Simulation summary

monoclinic HfO2 (P21/c), Ti_i defect, net spin 0 μB at charge 0 and 1 μB at charge -1; HISS (remark: the spin is unsure; this method missed its lab check); transition level above valence band (0/-1): 5.90 eV; transition level below conduction band (0/-1): 0.67 eV